Calculated properties

Fe3GaSi2 (P-3m1)
functional: DFT-r2SCAN
energy of formation: -0.1 eV per atom